Calculated properties

Task: estimate the HSE06 on r²SCAN geometries result for an O atom (bonded to 2 In and 2 Ga at 1.95 to 2.25 Å) in amorphous oxide of In and Ga in the atomic ratio 1:2 (defect-free quenched configuration #6) (remark: such values missed their lab check; a learned potential made the glass).
Answer: ¹⁷O quadrupolar coupling constant C_Q 2.67 MHz

Task: estimate the r²SCAN result for P on Si's site next to S on C's site in 4H-SiC (space group P63mc) (4H polytype, charge +1, Cs symmetry, local vibrational mode: the 3rd highest of 3, mostly of atoms other than the defect's P, in a phonon gap) (remark: its lab check passed, but had no case like this).
Answer: ¹²C→¹³C isotope shift of the harmonic frequency for one C atom 1.80 Å from the defect's P -16.0 cm-1

Task: estimate the HISS result for the F–F complex (F_i–F_i) in indium gallium zinc oxide (space group P2/m) (cation-ordered structure, total magnetic moment 0 μB for q = 0 and 1 μB for q = -1, metastable configuration at q = 0) (remark: it has rearranged away from the named sites; one charge is never the lowest (negative U)).
Answer: mass-weighted displacement ΔQ between charge states 0 and -1 10.73 amu^½ Å and max. atomic displacement, 0/-1 1.80 angstrom

Q: What does HSE06 give for Ga-site Ca (Ca_Ga) in ordered Ga0.25Al0.75P (space group P-43m) (chemically ordered alloy) (remark: not converged with the cell's size; not checked against measurements)?
A: The zero-phonon energy for electron capture at a centre of charge 0 is 1.93 eV, the Franck–Condon relaxation energy on electron trapping by the 0 charge state is 0.26 eV, the average vibrational quantum for electron capture by a centre of charge 0 is 35 meV, the lower bound on the Huang–Rhys factor S for electron capture in charge state 0 is 7.4, the classical electron capture barrier for charge state 0 is 2.66 eV and the vertical emission energy for radiative electron capture by the 0 state is 1.67 eV.

Task: estimate the r²SCAN + transition-state theory with r²SCAN vibrations result for complex of one Al atom on an Y site and one Y vacancy in intermetallic Al3Y (space group P63/mmc) (remark: this method missed its lab check on diffusion in compounds).
Answer: log₁₀ of the defect's own diffusivity parallel to c (cm²/s, not multiplied by defect concentration) at 300 °C -27.2

Q: What does HSE06 on r²SCAN geometries give for an interstitial Cs in porous organosilicate glass (SiCOH) (methyl:Si ratio 2:3) (charge state +1, averaged over cells) (remark: not checked against measurements; the glass is a bond-switching model; a saddle is unconfirmed)?
A: The migration energy barrier to a distance of 10 Å, referenced to the lowest site is 0.57 eV.

Task: estimate the PBEsol ΔSCF on r²SCAN+rVV10 geometries result for a Br atom (bonded to 2 In of the surface) of reacted HBr (split into Br (on In) and H (on O)) on uncovered (111) face of In2O3 in its bixbyite form (at a coverage of 0.56/nm²) (remark: its lab check passed, but had no case like this; other products may be lower).
Answer: Br 3d5/2 core-level binding energy (CLBE, from the surface's pre-adsorption vacuum level, aligned to one measured peak) 74.06 eV

Task: estimate the HSE06 on r²SCAN geometries result for an O atom (bonded to 1 In and 2 Ga at 1.85 to 2.04 Å) in amorphous In-Ga-Zn-O (In:Ga:Zn = 1:4:1) (defect-free quenched configuration #7) (remark: such values missed their lab check; a learned potential made the glass).
Answer: ¹⁷O quadrupolar coupling constant C_Q 5.67 MHz

Q: What does HISS + transition-state theory with r²SCAN prefactors give for V_O in a-In-Ga-Zn-O (In:Ga:Zn = 3:1:1) (S1 (168-atom structural model)) (remark: a learned potential made the glass; not checked against measurements)?
A: The log10 of the diffusion pre-exponential factor D0 in cm²/s, charge state +2, 100 to 400 °C is -0.4.

Task: estimate the r²SCAN result for vacancy-mediated Ca diffusion in nickel monosilicide (space group Pnma) (replacing silicon, paired with a silicon vacancy, b the shortest and c the longest axis).
Answer: Q_Bader(Ca), lowest-energy state 1.31 e, m_Ca, lowest-energy state 0 μ_B, ΔV_rel (ground state) 6.7 Å³, nearest calcium-nickel separation in the lowest-energy state 2.63 angstrom and nearest calcium-silicon separation in the lowest-energy state 2.82 angstrom

Q: What does HSE06 give for P at an interstitial site (P_i) in t-tellurium (remark: an unsure finite-size correction; a lower state may be missing; spin-orbit coupling matters here, and is left out; a charge may not be stable; this method missed its lab check)?
A: The ε(3+/+) − Ev is 0.01 eV, the Ec − ε(3+/+) is 0.61 eV, the donor ionization energy (+/0) is 0.25 eV and the Ec − ε(0/−) is 0.25 eV.

Q: What does rev-vdW-DF2//r²SCAN+rVV10 give for the reaction 1/2 O2(g) → O(surface) on Ir(111) slab, initially bare, with O surface coverage of 11.8 atoms per square nanometre (0.76 nm² slab cell) (remark: r2SCAN+rVV10 missed its lab check; a rebuilt layer, which a real surface needn't reach)?
A: The mean energy of reaction for building up this coverage from zero is -1.44 eV and the average reaction energy from 7.9 per nm² to this coverage is -0.89 eV.

Task: estimate the HSE06 result for Zn on Ga's site next to Zr on Ga's site in β-Ga2O3 (space group C2/m) (charge +1, spin 1/2, on the Ga site with 4 O at a mean 1.84 Å and the Ga site with 6 O at a mean 2.00 Å, about C1 symmetry, nucleus: Ga with 4 O at 1.83 to 1.87 Å, 3.19 Å from the atom with the most spin) (remark: the isotropic part lacks core polarization).
Answer: ⁶⁹Ga principal hyperfine coupling constant (smallest in magnitude) -28.0 MHz, gallium-69 hyperfine parameter along the principal axis of second-strongest coupling -29.6 MHz and largest-magnitude principal value of the ⁶⁹Ga hyperfine tensor -30.1 MHz

Q: What does r²SCAN+rVV10 give for isolated N adatom on an unsupported WSi2N4 monolayer (remark: such values missed their lab check)?
A: The ε(+/0) − Ev is -0.46 eV, the donor ionization energy (+/0) is 2.70 eV, the (+1/0) transition level referenced to vacuum is -5.68 eV, the acceptor ionization energy (0/−) is 0.68 eV, the Ec − ε(0/−) is 1.57 eV and the (0/-1) transition level referenced to vacuum is -4.54 eV.

Task: estimate the r²SCAN result for the Sn–Sr complex (Sn_Hf–Sr_Hf) in monoclinic hafnium dioxide (space group P21/c) (charge state -2) (remark: such values missed their lab check).
Answer: initial-state O 1s core-level binding energy shift relative to the pristine crystal for an atom 0.9 Å from the defect center -0.85 eV, initial-state O 1s core-level binding energy shift relative to the pristine crystal for an atom 2.2 Å from the defect center -0.22 eV, initial-state O 1s core-level binding energy shift relative to the pristine crystal for an atom 2.4 Å from the defect center -0.15 eV, initial-state O 1s core-level binding energy shift relative to the pristine crystal for an atom 2.6 Å from the defect center -0.79 eV, initial-state O 1s core-level binding energy shift relative to the pristine crystal for an atom 3.1 Å from the defect center -0.67 eV and O 1s EB(defective) − EB(pristine), initial state only, single atom, 3rd highest value of 3 kinds of site at 3.2 Å from the defect centre -1.08 eV

Q: What does LDA on r²SCAN+rVV10 geometries give for a shorted capacitor of tetragonal (P4mm) PbTiO3 (001) on SrO-ended SrRuO3(001) and under Pd(001) (17 cation planes thick, ending in TiO2, cubic perovskite SrRuO3 and fcc Pd strained to fit the film, abrupt single-domain model) (remark: not checked against measurements; sensitive to spin; a band edge is near the Fermi level in r2SCAN+rVV10, so carriers may spill into the film; carriers spilled into the film in r2SCAN+rVV10, so barriers and fields reflect a pinned band edge, not the interface; such voltages were far off in lab checks, mostly with the wrong sign)?
A: The internal bias voltage at zero displacement field (top minus bottom electron barrier height) is -0.30 V.

Task: estimate the transition-state theory on HSE06-D3(BJ)//r²SCAN+rVV10 with a ωB97M-V cluster correction result for the etch step (*O)2Si(CH3)2 + HF(g) + H2O(g) → (*O)2SiF(CH3) + CH4(g) + H2O(g) (HF replacing CH3, with H2O as the proton's relay) on amorphous SiO2 slab with 4.1 Si-bound CH3 groups per nm² of surface (Si site with initial bond lengths Si-O 1.64, 1.65 Å and Si-C 1.84, 1.85 Å, breaking the 1.85 Å bond, 1.45 nm² cell) (remark: r2SCAN+rVV10 missed its lab check on barriers; may include the release of crowding strain; one patch of a glass that a learned potential made; one site of one small amorphous model).
Answer: log10(k/s⁻¹) for barrier crossing from the adsorbed state at 25 °C -27.5, log10(k/s⁻¹) for barrier crossing from the adsorbed state at 250 °C -11.3 and log10(k/s⁻¹) for barrier crossing from the adsorbed state at 600 °C -2.7

Q: What does HSE06 (relaxed in HSE06) give for F on O's site in amorphous Ga-Zn oxide (Ga:Zn = 5:1) (at an O site originally bonded to Ga at 1.81 Å, Ga at 1.87 Å, Ga at 1.96 Å) (remark: a learned potential made the glass; not checked against measurements; one site in one model)?
A: The Fermi level, counted upwards from the conduction band minimum, at which the ion takes two electrons and parts into a neutral O vacancy and a distant ion (charge +1) is -0.15 eV.

Q: What does r²SCAN give for an O atom (bonded to 3 Ga at 1.87 to 1.92 Å) in amorphous oxide of Ga and Zn in the atomic ratio 2:1 (defect-free quenched configuration #6) (remark: such values missed their lab check; a learned potential made the glass)?
A: The ¹⁷O quadrupolar coupling constant C_Q is 6.67 MHz and the EFG asymmetry parameter η is 0.09.

Q: What does r²SCAN+rVV10 give for Ca and Ti co-doped wurtzite GaN (8.33% and 8.33% of cation sites, respectively) ((0001)-oriented film at -2% epitaxial strain, biaxial, one Ga40Ca4Ti4N48 special quasirandom structure, uniform switching through the hexagonal layered (h-BN-type) phase)?
A: The mean anion–cation relative displacement is 1.334 angstrom and the effective charge of an anion over its travel is -2.93 e.

Task: estimate the HSE06 ΔSCF on r²SCAN+rVV10 geometries result for a C atom (bonded to 2 H and 2 C; one of 2 alike) of intact adsorbed BuSH on bare (101) surface of anatase TiO2 (at a coverage of 0.86/nm²) (remark: not checked against measurements).
Answer: core-level C 1s binding-energy shift (relative to C bonded to 2 H and 2 C in gaseous BuSH, the lower in binding energy of 2 such) -0.41 eV

Q: What does r²SCAN+rVV10 give for the band of the Hf-N stretch of NH bonded to Al and Hf (mixed with the Hf-N stretch of NH2 bonded to Hf; one mode per cell) at the reacting site before the step N-H* + N-Hf(NH2)3* → (N)2Hf(NH2)2* + NH3 (earlier: HfCl4 binds at N-H and loses Cl as HCl, then NH3 replaces the grafted group's Cl with NH2, releasing HCl (three times)) on saturated AlN(10-10) with one Al–NH2 bond per topmost Al and one N–H bond per topmost N (0.9 nm² per periodic cell)?
A: The average interatomic distance in the bonds that stretch is 2.041 angstrom and the interatomic force constant along the bond axis, from the Cartesian Hessian is 15.8 eV/Å².

Q: What does RPBE on rescaled r²SCAN geometries give for one fluorine atom introduced into the amorphous Ti47N33O20 structure (single-cell result, most stable binding site, local environment Ti 1.95, Ti 2.02, O 2.51 Å, without zero-point energy) (remark: not checked against measurements; a site's energy may be too low, if the glass itself settled; a most stable site has a host atom moved to another place, and a lower one may have been missed; a learned potential made the glass)?
A: The E_sol (most stable site, per atom, vs. F2 gas) is -4.14 eV.

Task: estimate the r²SCAN result for an O atom (bonded to 3 In at 2.06 to 2.15 Å) in amorphous In-Ga-Zn oxide (In:Ga:Zn = 10:1:1) (defect-free, quenched sample 5) (remark: such values missed their lab check; a learned potential made the glass).
Answer: ¹⁷O quadrupolar coupling constant C_Q 5.39 MHz and EFG asymmetry parameter η 0.22